Simulation summary

formula; symmetry; case; theory; mean nearest-neighbour distance [Å]; film thickness (nucleus to nucleus) [Å]; minimum interatomic distance [Å]
Mg3 Pd1; P63/mmc, No. 194; (11-20) facet, t_film = 6.9 Å; r2SCAN meta-GGA; 2.660; 4.965; 2.534